Relaxed structures from a DFT study of an O vacancy holding one H in amorphous In-Mg oxide (In:Mg = 5:1)

They can include metastable forms and reference structures, such as a clean host or a free molecule. Learned potentials proposed many of the starting structures, and made any amorphous part.

A periodic cell (HIn50Mg10O84, charge +1), relaxed in r2SCAN:
145
Lattice="12.3218 0 0 0 12.3218 0 0 0 12.3218" pbc="T T T"
In 3.58 7.339 0.016
O 3.47 5.126 0.09
O 1.614 7.952 0.148
Mg 6.808 3.673 0.208
In 12.131 9.861 0.212
In 0.887 0.741 0.327
O 3.833 9.965 0.325
O 5.529 7.837 0.845
O 10.088 4.208 1.006
O 9.132 7.473 1.021
O 5.29 0.289 1.108
In 12.306 4.026 1.176
O 7.258 10.158 1.285
In 7.213 6.595 1.4
O 7.314 2.223 1.475
O 12.274 11.514 1.518
In 7.445 12.242 1.492
O 12.151 6.153 1.56
In 9.261 9.515 1.747
In 10.843 0.645 1.946
O 3.774 2.785 1.939
O 5.866 4.887 1.952
In 3.796 11.275 1.951
O 11.477 8.895 2.074
O 2.256 0.309 2.168
O 0.145 2.103 2.203
In 3.752 4.971 2.24
Mg 10.212 6.088 2.156
O 3.316 7.043 2.217
In 1.251 7.737 2.204
O 9.308 11.622 2.318
In 8.859 3.232 2.409
In 5.501 1.903 2.738
O 1.742 4.357 2.694
In 4.9 8.335 2.872
O 8.422 5.105 3.048
O 1.929 9.637 2.962
In 2.109 2.221 3.214
Mg 0.972 11.385 3.219
O 4.967 10.355 3.349
O 6.722 0.36 3.437
O 9.721 1.673 3.385
O 6.718 7.342 3.352
O 11.163 4.381 3.847
In 6.427 5.156 3.98
O 9.921 6.969 4.023
O 9.295 9.582 3.961
O 0.844 7.238 4.227
In 11.248 8.507 4.16
O 6.282 3.044 4.343
O 11.641 12.3 4.339
In 0.72 5.085 4.376
O 4.295 4.986 4.549
In 9.582 11.648 4.489
O 3.76 1.658 4.588
In 11.205 2.327 4.689
In 6.375 11.187 4.742
O 4.079 8.173 4.753
O 0.962 2.848 4.929
In 8.114 7.983 4.856
In 1.984 9.114 5.046
In 9.585 5.197 5.085
O 1.884 11.279 5.106
O 9.267 3.206 5.565
O 7.518 5.92 5.635
O 7.999 0.114 5.729
Mg 4.517 3.232 5.655
In 3.367 6.513 5.727
O 6.77 9.362 5.75
O 12.229 9.402 5.69
In 7.497 2.203 5.861
In 3.28 0.197 6.007
O 1.648 5.434 6.268
Mg 4.763 9.265 6.292
O 4.96 11.336 6.272
In 0.022 11.449 6.28
O 10.249 11.104 6.537
O 9.214 8.172 6.686
O 11.362 1.948 6.798
O 10.801 5.254 6.877
O 2.869 8.502 6.874
In 1.022 2.67 7.007
O 6.057 3.297 7.014
O 1.353 0.563 7.183
O 3.166 2.927 7.258
In 6.488 5.379 7.446
O 4.389 6.052 7.516
Mg 10.728 9.29 7.517
In 10.07 3.329 7.742
Mg 0.23 5.962 7.663
In 9.007 12.263 7.685
H 1.948 0.193 7.903
O 8.418 1.885 7.924
In 7.557 9.087 7.856
In 9.539 6.569 8.117
O 8.466 4.616 8.21
O 11.546 7.556 8.197
O 5.343 9.239 8.194
In 2.74 4.857 8.323
O 12.299 10.435 8.341
O 3.467 12.299 8.288
O 7.323 7.102 8.365
O 0.709 4.082 8.499
O 7.463 11.114 8.547
In 5.377 11.394 8.495
In 3.755 7.902 8.801
O 1.878 6.7 8.97
In 3.762 1.885 9.098
In 7.08 3.029 9.137
O 9.399 9.269 9.178
O 5.785 1.299 9.291
In 0.706 8.596 9.279
O 6.062 4.823 9.495
O 9.953 12.207 9.621
In 12.195 12.184 9.572
O 10.608 3.047 9.837
O 2.587 9.322 9.833
O 3.236 3.699 9.99
O 9.319 6.363 10.246
Mg 0.201 3.466 10.316
In 6.911 6.694 10.36
O 4.685 6.977 10.539
In 8.56 10.768 10.485
O 5.245 11.098 10.631
Mg 4.65 4.865 10.805
In 9.507 1.475 10.922
O 7.439 8.758 10.942
In 3.068 11.01 10.905
O 8.143 3.048 11.04
O 3.339 0.889 11.123
In 9.673 8.182 11.128
O 11.802 8.297 11.074
In 9.737 4.567 11.219
In 5.633 0.812 11.393
O 11.903 4.927 11.434
O 0.979 11.304 11.359
O 7.781 0.125 11.612
O 5.282 2.941 11.635
O 1.178 2.737 12.027
O 7.358 5.484 11.994
Mg 0.209 6.667 11.952
In 3.247 2.92 12.145
In 5.925 9.64 12.111
O 9.952 10.086 12.08
O 11.005 1.201 12.28

A periodic cell (HIn50Mg10O84, charge +1), relaxed in HSE06:
145
Lattice="12.3218 0 0 0 12.3218 0 0 0 12.3218" pbc="T T T"
O 10.968 1.2 0.018
In 3.605 7.213 0.025
Mg 6.911 3.621 0.14
O 3.537 5.061 0.132
O 1.677 7.858 0.141
In 12.048 9.901 0.239
In 0.844 0.746 0.35
O 3.852 10.102 0.365
O 5.472 7.876 0.867
O 10.116 4.259 0.956
O 9.02 7.455 0.996
O 5.367 0.393 1.054
In 0.024 4.03 1.17
O 7.229 10.207 1.265
In 7.123 6.561 1.4
O 7.429 2.255 1.475
O 12.138 6.148 1.534
In 7.479 12.277 1.478
O 12.266 11.516 1.562
In 9.19 9.51 1.739
In 3.948 11.44 1.934
In 10.853 0.634 2.008
O 3.781 2.75 1.958
O 5.852 4.83 2.043
O 11.343 8.864 2.006
Mg 10.185 6.147 2.117
O 2.28 0.278 2.207
O 0.18 2.095 2.168
O 3.319 6.994 2.241
In 1.267 7.661 2.191
In 3.755 4.93 2.286
O 9.294 11.631 2.345
In 8.964 3.286 2.4
In 5.608 2.025 2.663
O 1.741 4.346 2.698
In 4.858 8.335 2.89
O 8.421 5.12 3.028
O 1.724 9.522 3.041
In 2.119 2.2 3.231
Mg 1.01 11.346 3.229
O 6.635 0.353 3.387
O 9.753 1.716 3.388
O 6.686 7.339 3.351
O 4.914 10.354 3.354
O 11.154 4.365 3.854
O 9.276 9.574 3.948
In 6.441 5.15 4.018
O 9.91 6.98 4.017
In 11.256 8.511 4.091
O 0.768 7.186 4.204
O 6.287 3.034 4.36
In 0.709 5.064 4.38
O 11.619 12.296 4.367
In 9.585 11.605 4.513
O 4.309 4.972 4.585
O 3.689 1.666 4.664
In 11.198 2.336 4.731
In 6.348 11.199 4.722
In 8.11 7.981 4.842
O 4.033 8.142 4.754
O 0.951 2.853 4.916
In 9.609 5.22 5.087
In 1.912 9.046 5.082
O 1.865 11.216 5.134
O 9.269 3.236 5.57
O 7.529 5.924 5.641
O 7.992 0.123 5.694
Mg 4.517 3.218 5.676
O 6.766 9.367 5.715
O 12.154 9.369 5.695
In 3.374 6.48 5.754
In 7.519 2.215 5.854
In 3.263 0.151 5.995
O 4.948 11.303 6.247
O 1.635 5.436 6.254
Mg 4.742 9.248 6.26
In 0.019 11.416 6.286
O 10.236 11.121 6.556
O 9.19 8.168 6.693
O 11.403 2.029 6.811
O 10.804 5.281 6.888
O 2.852 8.484 6.872
In 1.075 2.72 6.989
O 6.094 3.309 6.997
O 1.346 0.591 7.135
O 3.188 3.001 7.299
In 6.49 5.383 7.444
O 4.391 6.067 7.535
Mg 10.721 9.273 7.504
In 10.091 3.35 7.738
Mg 0.253 5.973 7.673
In 8.973 12.261 7.684
In 7.543 9.079 7.823
H 1.906 0.252 7.876
O 8.448 1.893 7.903
In 9.536 6.577 8.141
O 3.51 0.042 8.215
O 8.502 4.626 8.22
O 11.532 7.547 8.247
O 5.33 9.222 8.161
O 12.286 10.431 8.338
In 2.785 4.886 8.418
O 7.334 7.102 8.364
O 0.77 4.095 8.516
O 7.44 11.095 8.517
In 5.347 11.362 8.467
In 3.725 7.933 8.807
O 1.87 6.728 8.975
In 3.816 1.912 9.075
In 7.121 3.044 9.114
O 9.373 9.244 9.19
O 5.83 1.324 9.266
In 0.685 8.617 9.307
O 6.078 4.808 9.451
O 9.923 12.201 9.612
In 12.206 12.204 9.561
O 10.675 3.019 9.824
O 2.563 9.381 9.806
O 3.329 3.701 10.032
Mg 0.28 3.417 10.305
O 9.287 6.337 10.31
In 6.868 6.739 10.334
O 4.659 6.985 10.518
In 8.539 10.763 10.464
O 5.235 11.084 10.595
In 9.535 1.46 10.922
Mg 4.822 4.822 10.913
O 7.404 8.776 10.944
In 3.046 11.023 10.945
O 8.23 3.094 11.009
O 3.387 0.883 11.079
In 9.653 8.182 11.13
O 11.794 8.318 11.115
In 9.886 4.536 11.152
In 5.662 0.786 11.326
O 12 4.904 11.412
O 0.959 11.305 11.415
O 7.798 0.136 11.59
O 5.344 2.889 11.666
Mg 0.222 6.671 11.938
O 1.225 2.707 12.029
O 6.932 5.507 11.969
In 3.297 2.883 12.139
In 5.893 9.648 12.113
O 9.897 10.079 12.075

A periodic cell (HIn50Mg10O84, charge +1), relaxed in r2SCAN:
145
Lattice="12.3218 0 0 0 12.3218 0 0 0 12.3218" pbc="T T T"
O 11.033 1.28 0.039
In 3.53 7.301 0.028
Mg 6.992 3.695 0.145
O 3.508 5.129 0.17
O 1.574 7.933 0.191
In 12.024 9.726 0.176
O 3.758 10.235 0.187
In 0.905 0.842 0.315
O 5.394 7.968 0.868
O 5.464 0.441 1.046
O 10.108 4.261 0.971
O 8.968 7.41 0.987
O 7.195 10.217 1.22
In 0.017 4.001 1.275
O 0.112 11.465 1.332
O 7.497 2.263 1.427
In 7.027 6.604 1.377
In 7.548 12.274 1.446
O 12.13 6.119 1.587
In 9.142 9.466 1.709
In 3.961 11.501 1.805
In 10.959 0.532 1.996
O 3.8 2.759 2.034
O 5.838 4.821 2.033
O 11.317 8.849 1.997
Mg 10.142 6.114 2.108
O 2.297 0.322 2.18
O 9.358 11.575 2.242
O 0.174 2.063 2.273
In 3.724 4.953 2.33
O 3.284 7.025 2.267
In 1.224 7.641 2.263
In 9.023 3.24 2.44
In 5.687 2.05 2.6
O 1.733 4.315 2.799
In 4.808 8.408 2.903
O 8.397 5.068 3.049
O 1.703 9.505 3.094
Mg 1.055 11.338 3.161
In 2.14 2.165 3.342
O 6.625 7.353 3.337
O 4.867 10.442 3.309
O 6.752 0.381 3.381
O 9.743 1.589 3.381
O 11.128 4.331 3.798
O 9.215 9.58 3.915
In 6.415 5.126 4.014
O 9.863 6.979 3.973
In 11.203 8.515 4.088
O 11.624 12.174 4.19
O 0.738 7.154 4.276
O 6.203 3.008 4.378
In 9.501 11.639 4.435
In 0.674 5.03 4.48
O 4.279 4.968 4.604
In 11.167 2.317 4.699
In 6.241 11.287 4.733
In 8.045 8.005 4.818
O 4.03 8.214 4.788
O 3.551 1.574 4.855
O 0.885 2.834 5.029
In 9.566 5.218 5.054
In 1.881 9.077 5.142
O 1.852 11.267 5.18
O 9.224 3.22 5.507
O 7.494 5.941 5.622
O 7.962 0.136 5.723
Mg 4.46 3.154 5.7
In 3.368 6.52 5.744
O 6.724 9.429 5.715
O 12.116 9.355 5.683
In 7.472 2.215 5.87
In 12.294 11.45 6.185
O 1.677 5.438 6.319
Mg 4.725 9.308 6.323
O 4.89 11.387 6.322
In 3.075 0.153 6.365
O 10.223 11.095 6.472
O 9.185 8.149 6.628
O 11.24 1.86 6.782
O 10.829 5.212 6.815
O 2.852 8.525 6.919
O 6.048 3.322 7.005
In 0.971 2.496 7.096
O 3.127 2.838 7.359
In 6.435 5.407 7.407
Mg 10.741 9.191 7.4
O 1.06 0.418 7.504
O 4.357 6.081 7.54
In 9.088 0.006 7.63
In 10.087 3.338 7.716
Mg 0.234 5.912 7.678
In 7.565 9.109 7.8
O 8.446 1.91 7.938
In 9.51 6.557 8.11
O 8.489 4.626 8.151
O 11.485 7.458 8.213
O 5.356 9.268 8.21
O 12.276 10.198 8.223
O 7.321 7.118 8.302
In 2.763 4.848 8.368
O 0.742 4.022 8.503
O 7.574 11.147 8.512
In 5.493 11.444 8.464
O 3.535 12.242 8.513
In 3.676 7.983 8.841
O 1.833 6.697 9.017
In 7.122 3.102 9.119
O 9.395 9.207 9.148
O 5.871 1.369 9.236
In 3.811 1.913 9.18
In 12.277 11.871 9.342
O 6.044 4.855 9.43
In 0.605 8.499 9.404
O 10.165 12.222 9.539
O 10.774 2.966 9.795
O 2.483 9.41 9.87
O 3.294 3.751 10.065
O 9.179 6.261 10.273
In 6.83 6.769 10.278
Mg 0.382 3.472 10.364
In 8.635 10.753 10.422
O 4.616 7.041 10.531
O 5.369 11.173 10.581
O 1.3 0.221 10.671
In 3.103 11.253 10.655
In 9.623 1.467 10.897
Mg 4.825 4.891 10.948
O 7.389 8.768 10.911
H 0.232 10.439 10.936
O 8.28 3.119 10.99
In 9.931 4.522 11.141
O 11.658 8.034 11.108
In 9.561 8.093 11.132
O 3.64 1.018 11.205
In 5.809 0.88 11.324
O 11.985 4.884 11.433
O 7.941 0.164 11.526
O 5.422 2.994 11.673
O 6.818 5.562 11.946
Mg 0.228 6.593 12.009
In 5.849 9.691 12.039
O 9.858 10.005 12.049
O 1.278 2.845 12.137
In 3.37 2.936 12.211

A periodic cell (HIn50Mg10O84, charge +1), relaxed in HSE06:
145
Lattice="12.3218 0 0 0 12.3218 0 0 0 12.3218" pbc="T T T"
In 3.56 7.219 0.028
O 10.997 1.269 0.061
Mg 7.002 3.674 0.115
O 3.549 5.079 0.18
O 1.624 7.84 0.181
In 11.962 9.771 0.188
O 3.776 10.279 0.193
In 0.85 0.86 0.299
O 5.389 7.965 0.863
O 5.47 0.454 1.022
O 10.114 4.272 0.974
O 8.948 7.422 1.005
O 7.193 10.237 1.196
In 0.031 4.012 1.258
O 0.096 11.499 1.348
O 7.506 2.273 1.435
In 7.021 6.601 1.379
In 7.538 12.282 1.44
O 12.127 6.121 1.608
In 9.118 9.483 1.717
In 3.987 11.522 1.814
In 10.958 0.547 2.032
O 3.81 2.742 2.032
O 11.273 8.876 1.978
O 5.847 4.835 2.059
Mg 10.136 6.127 2.125
O 2.313 0.305 2.211
O 0.199 2.075 2.223
In 1.266 7.62 2.246
In 3.743 4.928 2.339
O 3.311 6.995 2.271
O 9.337 11.606 2.264
In 9.027 3.257 2.427
In 5.701 2.063 2.591
O 1.748 4.311 2.79
In 4.821 8.386 2.905
O 8.414 5.064 3.075
O 1.642 9.482 3.105
Mg 1.057 11.329 3.153
In 2.139 2.156 3.334
O 6.641 7.358 3.336
O 4.874 10.418 3.287
O 6.698 0.364 3.361
O 9.781 1.642 3.386
O 11.142 4.365 3.843
O 9.217 9.584 3.914
In 6.431 5.123 4.028
O 9.868 6.997 3.995
In 11.226 8.519 4.053
O 0.738 7.155 4.248
O 11.614 12.149 4.191
O 6.215 3.002 4.372
In 9.514 11.621 4.45
In 0.698 5.038 4.459
O 4.296 4.965 4.611
In 11.149 2.38 4.734
In 6.235 11.273 4.721
In 8.057 8.011 4.824
O 4.017 8.194 4.772
O 3.525 1.583 4.881
O 0.886 2.831 5.006
In 9.572 5.24 5.072
In 1.865 9.05 5.141
O 1.85 11.236 5.192
O 9.218 3.249 5.523
O 7.488 5.949 5.631
O 7.97 0.148 5.695
Mg 4.463 3.157 5.702
O 12.1 9.342 5.678
O 6.729 9.428 5.705
In 3.387 6.506 5.753
In 7.484 2.226 5.865
In 12.295 11.428 6.167
In 3.08 0.131 6.34
O 1.671 5.456 6.297
Mg 4.724 9.29 6.301
O 4.889 11.365 6.3
O 10.23 11.121 6.49
O 9.164 8.157 6.657
O 11.268 1.944 6.79
O 10.803 5.242 6.847
O 2.864 8.504 6.897
O 6.065 3.325 6.994
In 0.997 2.518 7.073
O 3.128 2.877 7.362
In 6.443 5.401 7.421
Mg 10.738 9.189 7.415
O 1.024 0.427 7.483
O 4.361 6.065 7.544
In 9.05 12.316 7.629
In 10.087 3.358 7.735
Mg 0.235 5.936 7.669
In 7.55 9.092 7.809
O 8.459 1.908 7.924
In 9.509 6.562 8.133
O 8.489 4.625 8.171
O 11.479 7.467 8.242
O 5.346 9.254 8.191
O 7.32 7.108 8.327
O 12.262 10.194 8.256
In 2.76 4.861 8.381
In 5.465 11.415 8.45
O 0.754 4.032 8.495
O 7.55 11.134 8.502
O 3.545 12.278 8.457
In 3.66 7.986 8.835
O 1.831 6.713 9.002
In 7.14 3.093 9.111
O 5.881 1.376 9.231
In 3.838 1.927 9.15
O 9.367 9.213 9.172
In 12.28 11.912 9.283
O 6.063 4.836 9.435
In 0.591 8.506 9.445
O 10.166 12.237 9.528
O 10.777 2.982 9.812
O 2.484 9.426 9.842
O 3.312 3.747 10.052
O 9.194 6.261 10.293
In 6.814 6.757 10.292
Mg 0.382 3.503 10.353
In 8.627 10.762 10.417
O 4.607 7.019 10.515
O 5.349 11.16 10.558
O 1.26 0.151 10.694
In 3.086 11.245 10.678
In 9.629 1.465 10.896
Mg 4.835 4.851 10.935
O 7.366 8.749 10.924
O 8.298 3.112 10.981
H 0.342 10.381 11.007
O 11.636 8.044 11.138
In 9.54 8.097 11.143
O 3.63 1.014 11.154
In 9.937 4.524 11.151
In 5.795 0.858 11.299
O 7.935 0.163 11.508
O 11.991 4.887 11.456
O 5.426 2.965 11.672
O 6.823 5.552 11.956
Mg 0.197 6.607 12.033
In 5.837 9.691 12.039
O 9.826 10.013 12.049
O 1.288 2.836 12.105
In 3.376 2.91 12.199
